DFT results

According to DFT-r2SCAN, NaCe2N3 in Immm has an εs of 64.7.

At the DFT-r2SCAN level, In2 Mg1 P4 Si1 in I-42m, #121 shows an εs of 11.4.

At the r²SCAN+rVV10 level, KAs4O6I in P6/mmm shows an εs of 10.1.

According to DFT-r2SCAN, NbSiO3(PO4) in P21 has an εs of 7.4.

Measurements on B2 Ba1 O4 (β, R3c) find a static permittivity of 8.1 (single crystal, along c, unclamped). According to DFT-r2SCAN, B2 Ba1 O4 in Pbcn, #60 has an εs of 6.7.

According to r²SCAN+rVV10, rucklidgeite (PbBi2Te4) has an εs of 88.9.

At the DFT-r2SCAN level, Ba2Bi2O2S3 in C2/m shows an εs of 86.9.

At the r²SCAN+rVV10 level, Ge1 Na1 Nb1 O5 in P2_1/c, #14 shows an εs of 15.4.